1. methylated amorphous SiO2 (a model of SiOCH), with 2.8 Si-CH3 and 1.4 OH per nm², (1-ethyl-1,4-cyclohexadiene)(ethylbenzene)ruthenium adsorbed on a full inhibitor layer of bis(dimethylamino)dimethylsilane (bound by SiMe2(NMe2)2 + H* → SiC4H12N* + C2H7N; 0.7 per nm²), 1.45 nm² cell: transition-state theory on r2SCAN+rVV10 (remark: not checked against measurements; one patch of a glass that a learned potential made; the slab may have a lower form; with estimated vibrations) log10 of the molecular desorption rate constant in s⁻¹ at 150 °C 11.9